the study of a defect (r2SCAN, against HSE06's band edges) run on Ca2Hf3O8 (space group C2/m), interstitial Zn finished: defect formation energy for a midgap Fermi level, minimized over the allowed atomic chemical potentials = 0.83 eV, interstitial formation energy at mid-gap (elemental reference) = 0.83 eV
the study of a defect (r2SCAN, against HSE06's band edges) run on ZrSi₂O₆ (space group C2/c, #15), O interstitial finished: defect formation energy for a midgap Fermi level, minimized over the allowed atomic chemical potentials = 2.72 eV, interstitial formation energy at mid-gap (elemental reference) = 1.62 eV
the study of a defect (r2SCAN, against HSE06's band edges) run on Mg₂C₃ (space group Pnnm, #58), Na in an interstitial position finished: defect formation energy for a midgap Fermi level, minimized over the allowed atomic chemical potentials = 1.27 eV, interstitial formation energy at mid-gap (elemental reference) = 1.18 eV
the study of a defect (r2SCAN+rVV10, against HSE06's band edges) run on stannite Cu₂CdGeTe₄, Be in an interstitial position finished: defect formation energy for a midgap Fermi level, minimized over the allowed atomic chemical potentials = 2.50 eV, interstitial formation energy at mid-gap (elemental reference) = 1.72 eV
the study of a defect (r2SCAN+rVV10, against HSE06's band edges) run on HgCdSe₂ (space group P4̄m2, #115), H in an interstitial position finished: defect formation energy for a midgap Fermi level, minimized over the allowed atomic chemical potentials = 0.90 eV
the study of a defect (r2SCAN+rVV10, against HSE06's band edges, with one trapped carrier's self-interaction removed) run on MgBeTe₂ (space group I4̄2d, #122), F in an interstitial position finished: defect formation energy for a midgap Fermi level, minimized over the allowed atomic chemical potentials = 1.02 eV, interstitial formation energy at mid-gap (elemental reference) = -3.85 eV
the study of a defect (r2SCAN, against HSE06's band edges) run on BaMgO₂ (space group P3₁21, #152), Li in an interstitial position finished: defect formation energy for a midgap Fermi level, minimized over the allowed atomic chemical potentials = -0.47 eV, interstitial formation energy at mid-gap (elemental reference) = -0.71 eV
the study of a defect (r2SCAN, against HSE06's band edges) run on K₂Te₅ (space group C2/m, #12), H in an interstitial position finished: defect formation energy for a midgap Fermi level, minimized over the allowed atomic chemical potentials = 1.47 eV
the study of a defect (r2SCAN+rVV10, against HSE06's band edges) run on AgCu₃In₄Te₈ (space group P1, #1), Co in an interstitial position finished: defect formation energy for a midgap Fermi level, minimized over the allowed atomic chemical potentials = 1.76 eV, interstitial formation energy at mid-gap (elemental reference) = 1.76 eV
the study of a defect (r2SCAN, against HSE06's band edges) run on ilmenite MgSnO₃, Ag on the Mg site finished: defect formation energy for a midgap Fermi level, minimized over the allowed atomic chemical potentials = 2.03 eV
the study of a defect (r2SCAN+rVV10, against HSE06's band edges) run on Mg₃HgTe₄ (space group P4̄3m, #215), Bi on the Te site finished: defect formation energy for a midgap Fermi level, minimized over the allowed atomic chemical potentials = 2.29 eV
the study of a defect (r2SCAN, against HSE06's band edges) run on Ag₂CuPS₄ (space group I4̄, #82), H in an interstitial position finished: defect formation energy for a midgap Fermi level, minimized over the allowed atomic chemical potentials = 1.65 eV
the study of a defect (r2SCAN, against HSE06's band edges) run on scheelite-type ScVO4 (space group I41/a), interstitial O finished: defect formation energy for a midgap Fermi level, minimized over the allowed atomic chemical potentials = 3.22 eV, interstitial formation energy at mid-gap (elemental reference) = 2.12 eV
the study of a defect (r2SCAN, against HSE06's band edges) run on Sc2Se3 (space group Fddd), interstitial Sn finished: defect formation energy for a midgap Fermi level, minimized over the allowed atomic chemical potentials = 0.64 eV, interstitial formation energy at mid-gap (elemental reference) = 0.64 eV, ΔHf of the defect at EF = E_VBM + Eg/2 on its energetically preferred site, in its most favorable growth limit = 0.64 eV
the study of a defect (r2SCAN+rVV10, against HSE06's band edges) run on MgCdGe₂As₄ (space group I4̄, #82), F in an interstitial position finished: defect formation energy for a midgap Fermi level, minimized over the allowed atomic chemical potentials = 2.29 eV, interstitial formation energy at mid-gap (elemental reference) = -2.89 eV
the study of a defect (r2SCAN+rVV10, against HSE06's band edges, with one trapped carrier's self-interaction removed) run on Na₃TlAg₂O₆ (space group C2/m, #12), H in an interstitial position finished: defect formation energy for a midgap Fermi level, minimized over the allowed atomic chemical potentials = 0.35 eV
the study of a defect (r2SCAN, against HSE06's band edges) run on Ag₂CdSiS₄ (space group I4̄2m, #121), Cr on the Ag site finished: defect formation energy for a midgap Fermi level, minimized over the allowed atomic chemical potentials = 1.70 eV
the study of a defect (r2SCAN+rVV10, against HSE06's band edges, with one trapped carrier's self-interaction removed) run on dehydroxylated pyrophyllite (Al₂Si₄O₁₁) (space group P1̄, #2), B on the Si site finished: defect formation energy for a midgap Fermi level, minimized over the allowed atomic chemical potentials = 0.12 eV
the study of a defect (r2SCAN, against HSE06's band edges) run on β-MgMoO4 (space group C2/m), Hf on Mg's site finished: defect formation energy for a midgap Fermi level, minimized over the allowed atomic chemical potentials = 0.13 eV
the study of a defect (r2SCAN+rVV10, against HSE06's band edges) run on Hg₄BeSe₅ (space group I4̄, #82), Zn in an interstitial position finished: defect formation energy for a midgap Fermi level, minimized over the allowed atomic chemical potentials = 0.59 eV, interstitial formation energy at mid-gap (elemental reference) = -0.56 eV
the study of a defect (r2SCAN+rVV10, against HSE06's band edges) run on β-GeS₂, Au on the Ge site finished: defect formation energy for a midgap Fermi level, minimized over the allowed atomic chemical potentials = 1.86 eV
the study of a defect (r2SCAN, against HSE06's band edges) run on ZrTaN₃ (space group Pnma, #62), Ga on the Zr site finished: defect formation energy for a midgap Fermi level, minimized over the allowed atomic chemical potentials = 3.21 eV, ΔHf of the defect at EF = E_VBM + Eg/2 on its energetically preferred site, in its most favorable growth limit = 3.21 eV
the study of a defect (r2SCAN, against HSE06's band edges) run on La₂O₂(O₂) (space group C2/m, #12), N in an interstitial position finished: defect formation energy for a midgap Fermi level, minimized over the allowed atomic chemical potentials = 1.62 eV, interstitial formation energy at mid-gap (elemental reference) = 0.59 eV
the study of a defect (r2SCAN, against HSE06's band edges) run on Cu₂ZnSiTe₂S₂ (space group C2, #5), Tl on the Zn site finished: defect formation energy for a midgap Fermi level, minimized over the allowed atomic chemical potentials = 1.23 eV
the study of a defect (r2SCAN+rVV10, against HSE06's band edges) run on trigonal Te, Cl in an interstitial position finished: defect formation energy for a midgap Fermi level, minimized over the allowed atomic chemical potentials = 1.89 eV, interstitial formation energy at mid-gap (elemental reference) = 0.69 eV
the study of a defect (r2SCAN+rVV10, against HSE06's band edges, with one trapped carrier's self-interaction removed) run on Cd₄BeTe₅ (space group I4̄, #82), Na on the Cd site finished: defect formation energy for a midgap Fermi level, minimized over the allowed atomic chemical potentials = 0.38 eV
the study of a defect (r2SCAN, against HSE06's band edges) run on Ag₂Ga₂SeS₃ (space group C2, #5), Co on the Ga site finished: defect formation energy for a midgap Fermi level, minimized over the allowed atomic chemical potentials = 0.44 eV, ΔHf of the defect at EF = E_VBM + Eg/2 on its energetically preferred site, in its most favorable growth limit = 0.44 eV
the study of a defect (r2SCAN, against HSE06's band edges) run on Ag2Al2SeS3 (space group C2), Pd on Al's site finished: defect formation energy for a midgap Fermi level, minimized over the allowed atomic chemical potentials = 2.09 eV
the study of a defect (r2SCAN, against HSE06's band edges) run on La₃Al₅O₁₂ garnet, Si in an interstitial position finished: defect formation energy for a midgap Fermi level, minimized over the allowed atomic chemical potentials = 0.68 eV, interstitial formation energy at mid-gap (elemental reference) = 0.68 eV
the study of a defect (r2SCAN+rVV10, against HSE06's band edges, with one trapped carrier's self-interaction removed) run on Mg₂Cd₃Se₅ (space group I4̄m2, #119), Sb on the Se site finished: defect formation energy for a midgap Fermi level, minimized over the allowed atomic chemical potentials = 1.19 eV
the study of a defect (r2SCAN, against HSE06's band edges, with one trapped carrier's self-interaction removed) run on monoclinic Y₂MoO₆, Mg in an interstitial position finished: defect formation energy for a midgap Fermi level, minimized over the allowed atomic chemical potentials = 0.98 eV, interstitial formation energy at mid-gap (elemental reference) = -2.34 eV
the study of a defect (r2SCAN, against HSE06's band edges) run on monoclinic Cu2SiS3 (space group Cc), Sb on Si's site finished: defect formation energy for a midgap Fermi level, minimized over the allowed atomic chemical potentials = 2.03 eV